Calculated properties

formula & symmetry & case & method & remark & result \\
\hline
SrMgCuAs2 & P3m1 & - & MACE-MPA-0 (machine-learned potential) & - & formation energy -0.66 eV per atom \\
RbY2CuS4 & Cmcm & - & PET-MAD-S 1.6 (machine-learned potential) & - & shear modulus (Hill average) 35.63 GPa; Young's modulus (Hill average) 88.40 GPa \\
BiSbSe2Te & R3m & - & SevenNet-0+D3(BJ) (machine-learned potential) & - & formation energy -0.29 eV per atom \\
InTaS2Se2 & Pm & biaxially strained by +1% in the (100) plane & PBE0 & - & calculated band gap 1.38 eV \\
CaZn3O4 & Amm2 & - & SevenNet-l3i5 (machine-learned potential) & - & lowest optical phonon at the zone centre (negative if imaginary) 44.91 cm⁻¹ \\
HfZr2N3 & P-3m1 & -0.5% uniaxial strain parallel to [11-20] & DFT (PBE) & - & density of states within about 0.4 eV of the Fermi level 0.272 states/eV per atom; energy relative to the unstrained cell 0.432 meV/atom; uniaxial stress, positive in tension -2.217 GPa \\
B2 RhAl & - & - & DFT (r2SCAN) & - & bulk modulus 215 GPa \\
CoRu3Si8 & Cmmm & - & DFT (PBE) & - & density of states within about 0.4 eV of the Fermi level 0.441 states/eV per atom \\
ScInN2 & P4/mmm & +3% uniaxial strain along [001], other dimensions held & DFT (r2SCAN) & without LO-TO splitting & highest zone-center phonon 479 cm⁻¹ \\
LiAlCl2Br2 & Cm & - & PBE+D3(BJ) & - & volume 22.7 Å³ per atom \\
Hf & Fm-3m & - & rSCAN & - & density of states at the Fermi level 1.344 states/eV per atom; mean Fermi velocity 4.696 10⁵ m/s \\
MgPbF6 & P4/mmm & at 3 GPa & DFT (PBE) & - & density of states within about 0.2 eV of the Fermi level 0.311 states/eV per atom \\
AgNi2BiO4 & C2/m & - & DFT (r2SCAN) & - & largest spin moment on one atom 1.550 μB \\
TaW2N3 & P-6m2 & biaxially strained by +1% in the (0001) plane & PET-OMAD-S (machine-learned potential) & - & volume 10.4 Å³ per atom \\
RuCoSi4 & R-3m & - & PET-OMat-S (machine-learned potential) & - & elastic constant C44 67.83 GPa \\
MgGeO3 & P4mm & - & vdW-DF & doubtful & hole mass (harmonic mean over directions) 1.206 m_e \\
GaAl2N3 & P3m1 & - & revPBE & - & volume 11.2 Å³ per atom \\
rutile-type BeF2 & P42/mnm & - & DFT (PBE) & doubtful: it includes the strain energy of another functional's geometry & energy relative to the P3121 structure 314.4 meV/atom \\
ordered Hf0.5Ti0.5Si0.5Ge0.5 & Pm & biaxially strained by -1% in the (001) plane & DFT (r2SCAN) & - & density of states within about 0.2 eV of the Fermi level 0.333 states/eV per atom; energy relative to the unstrained cell 2.697 meV/atom; mean in-plane stress, positive in tension -2.635 GPa \\
ordered CdI1.5Cl0.5 & R-3m & biaxially strained by -0.8% in the (0001) plane & vdW-DF-cx & doubtful & hole mass (harmonic mean over directions) 0.854 m_e \\
Co3Ag3Sn2 & R-3m & - & DFT-LDA & - & magnetic moment 0.34 μB per atom \\
ThZnSe3 & Cmcm & at the lattice parameters of ThMnSe3 & hybrid DFT (HSE06) & - & calculated smallest direct gap 1.716 eV \\
SrMgS2 & R-3m & - & WC & - & electron effective mass 0.44 electron masses \\
ordered Hf0.5Ti0.5Si & Pmc21 & (001) in-plane biaxial strain of +1.5%, no out-of-plane cell relaxation & DFT (PBE) & - & density of states within about 0.2 eV of the Fermi level 0.289 states/eV per atom; mean in-plane stress, positive in tension 4.971 GPa \\